First-principles data

Within ωB97M-V//ωB97X-D3(BJ), the gas-phase dissociative ionization e⁻ + WOCl4(PMe3) → WOCl3(PMe3)⁺ + Cl + 2 e⁻ (remark: not checked against measurements) is found to have a thermochemical threshold at 0 K of 9.57 eV.
the C$_{2}$H$_{4}$⁺ + LaCl$_{3}$ + 2e⁻ fragmentation channel of gas-phase LaCl$_{3}$(C$_{2}$H$_{4}$) under electron impact was studied in ωB97M-V//ωB97X-D3(BJ) (remark: not checked against measurements), where its thermochemical threshold at 0 K equals 10.92 eV.
the gas-phase dissociative electron attachment e⁻ + BH2(OtBu) → BH2⁻ + OtBu was studied in ωB97M-V//ωB97X-D3(BJ) (remark: not checked against measurements; a ground state's spin is unsure), where its thermochemical threshold at 0 K equals 5.79 eV.
the electron-induced heterolytic cleavage SiHFBr$_{2}$ → SiFBr$_{2}$⁺ + H⁻ in the gas phase was studied in ωB97M-V//ωB97X-D3(BJ) (remark: not checked against measurements), where its thermochemical threshold at 0 K equals 10.98 eV.
the gas-phase electron-impact dissociative ionization CF$_{3}$CHFCHF$_{2}$ + e⁻ → F⁺ + CF$_{3}$CHFCHF + 2e⁻ (parent molecule: 1,1,1,2,3,3-hexafluoropropane) was studied in CCSD(T)//ωB97X-D3(BJ), where its thermochemical threshold at 0 K equals 22.32 eV.
the gas-phase dissociative electron attachment e⁻ + ZrCpH → ZrCp + H⁻ was studied in r²SCAN-D4//ωB97X-D3(BJ) (remark: not checked against measurements; a ground state's spin is unsure), where its thermochemical threshold at 0 K equals 2.38 eV.
Within r²SCAN-D4//ωB97X-D3(BJ), the gas-phase ion-pair formation e⁻ + Ru(C6H6)(chd) → Ru(chd)⁻ + C6H6⁺ + e⁻ (chd: 1,3-cyclohexadiene) (remark: not checked against measurements) is found to have a thermochemical threshold at 0 K of 11.64 eV.
Within PBE0-D3(BJ)//ωB97X-D3(BJ), the gas-phase ion-pair formation e⁻ + SiCl2(OMe2) → SiCl(OMe2)⁺ + Cl⁻ + e⁻ (remark: not checked against measurements) is found to have a thermochemical threshold at 0 K of 6.80 eV.
Within ωB97M-V//ωB97X-D3(BJ), the process e⁻ + GeO(OH) → GeO + OH⁻ (dissociative attachment, gas phase) (remark: not checked against measurements) is found to have a thermochemical threshold at 0 K of -0.09 eV.
Within PBE0-D3(BJ)//ωB97X-D3(BJ), the gas-phase ion-pair formation e⁻ + OsH3 → OsH2⁺ + H⁻ + e⁻ (remark: not checked against measurements) is found to have a thermochemical threshold at 0 K of 10.66 eV.
Within r²SCAN-D4//ωB97X-D3(BJ), dissociative ionization of gaseous C$_{6}$F$_{12}$O to (CF$_{3}$)$_{2}$CFCO⁺ + C$_{2}$F$_{5}$ + 2e⁻ by electron impact (parent molecule: perfluoro(2-methyl-3-pentanone)) is found to have a thermochemical threshold at 0 K of 11.57 eV.
Within B2GP-PLYP-D3(BJ)//ωB97X-D3(BJ), the gas-phase electron-impact dissociative ionization TiFCl$_{3}$ + e⁻ → F⁺ + TiCl$_{3}$ + 2e⁻ (remark: not checked against measurements) is found to have a thermochemical threshold at 0 K of 22.91 eV.
the electron-attachment-induced fragmentation of vapor-phase WF$_{3}$Cl$_{3}$ into WF$_{3}$Cl$_{2}$⁻ and neutral Cl was studied in B2GP-PLYP-D3(BJ)//ωB97X-D3(BJ) (remark: not checked against measurements), where its thermochemical threshold at 0 K equals -0.14 eV.
Within r²SCAN-D4//ωB97X-D3(BJ), the gas-phase dissociative ionization e⁻ + Mo(allyl)(CO)2 → Mo(allyl)(CO) + CO⁺ + 2 e⁻ (remark: not checked against measurements; a ground state's spin is unsure) is found to have a thermochemical threshold at 0 K of 15.87 eV.
dissociative ionization of gaseous Ir(SiH$_{3}$)(CO)$_{3}$ to Ir(CO)$_{3}$⁺ + SiH$_{3}$ + 2e⁻ by electron impact was studied in r²SCAN-D4//ωB97X-D3(BJ) (remark: not checked against measurements), where its thermochemical threshold at 0 K equals 10.90 eV.
Within ωB97M-V//ωB97X-D3(BJ), the electron-attachment-induced fragmentation of vapor-phase GeHI$_{2}$ into GeI$_{2}$⁻ and neutral H (remark: not checked against measurements) is found to have a thermochemical threshold at 0 K of -0.43 eV.
Within r²SCAN-D4//ωB97X-D3(BJ), dissociative ionization of gaseous MoF$_{5}$(NCO) to MoF$_{5}$⁺ + NCO + 2e⁻ by electron impact (remark: not checked against measurements) is found to have a thermochemical threshold at 0 K of 12.52 eV.
Within r²SCAN-D4//ωB97X-D3(BJ), the gas-phase dissociative electron attachment e⁻ + Zr(NMe2)2(OH) → Zr(NMe2)(OH)⁻ + NMe2 (remark: not checked against measurements) is found to have a thermochemical threshold at 0 K of 3.44 eV.
the gas-phase dissociative ionization e⁻ + GaMe(AsH3) → Ga(AsH3)⁺ + CH3 + 2 e⁻ was studied in PBE0-D3(BJ)//ωB97X-D3(BJ) (remark: not checked against measurements), where its thermochemical threshold at 0 K equals 7.93 eV.
the gas-phase dissociative electron attachment e⁻ + SnCl3(SMe) → SnCl2(SMe) + Cl⁻ was studied in ωB97M-V//ωB97X-D3(BJ) (remark: not checked against measurements), where its thermochemical threshold at 0 K equals 0.01 eV.
the gas-phase dissociative electron attachment e⁻ + InMe2(OiPr) → InMe(OiPr)⁻ + CH3 was studied in ωB97M-V//ωB97X-D3(BJ) (remark: not checked against measurements), where its thermochemical threshold at 0 K equals 0.89 eV.
the gas-phase dissociative electron attachment e⁻ + Nb(NtBu)F → Nb(NtBu) + F⁻ was studied in PBE0-D3(BJ)//ωB97X-D3(BJ) (remark: not checked against measurements), where its thermochemical threshold at 0 K equals 2.58 eV.
the gas-phase dissociative electron attachment e⁻ + POBr → PBr⁻ + O was studied in CCSD(T)//ωB97X-D3(BJ) (remark: not checked against measurements), where its thermochemical threshold at 0 K equals 5.13 eV.
Within B2GP-PLYP-D3(BJ)//ωB97X-D3(BJ), the gas-phase dissociative electron attachment e⁻ + SeMe(iPr) → Se(iPr) + CH3⁻ (remark: not checked against measurements) is found to have a thermochemical threshold at 0 K of 2.62 eV.